formula & symmetry & method & reflectivity (450 nm) [%] & reflectivity (550 nm) [%] & reflectivity (633 nm) [%] & reflectivity (650 nm) [%] \\
\hline
tetragonal ScZr12In3 & P4/mmm & r²SCAN & 53 & 56 & 60 & 60 \\
CaGa2Al2 & I4/mmm & r²SCAN & 57 & 61 & 53 & 51 \\
trigonal SrYNi2As2 & P-3m1 & r²SCAN & 28 & 46 & 42 & 40 \\
tetragonal Ag6(BO4)(SO4) & I41/amd & r²SCAN & 20 & 16 & 15 & 15 \\
tetragonal Y5Ag4Al & P4/mmm & r²SCAN & 40 & 49 & 54 & 53 \\
YRhIrIn & F-43m & r²SCAN & 47 & 48 & 53 & 54 \\
PbSe2 & I4/mcm & r2SCAN+rVV10 & 41 & 39 & 38 & 38 \\
monoclinic TaRhSi & P21/m & r²SCAN & 52 & 56 & 56 & 56 \\
hexagonal RhSn & P6/mmm & r²SCAN & 47 & 57 & 64 & 65 \\
Mg2Ag5Zn5 & C2/m & r²SCAN & 70 & 71 & 73 & 74 \\
rhombohedral MgPt4CuGa2 & R-3m & r²SCAN & 44 & 48 & 52 & 56 \\
rhombohedral La8Ir3PTe4 & R-3m & r2SCAN+rVV10 & 46 & 39 & 35 & 34 \\
tetragonal Ti2Pt2Cu2ZnAl & P-4m2 & r²SCAN & 40 & 48 & 55 & 55 \\
orthorhombic Ta2IrB2 & Immm & r²SCAN & 50 & 55 & 57 & 57 \\
rhombohedral Fe3Ir & R-3m & r²SCAN & 52 & 56 & 60 & 61 \\
hexagonal ScCu3Al2 & P63/mmc & r²SCAN & 56 & 56 & 58 & 58 \\